Calculated properties

[PET-OMat-S (machine-learned potential)] ZnMgCd2Cl8, 2D form: E_mix (reference: CdZnCl4 and CdMgCl4 sheets of the same type) = 0.485 meV per atom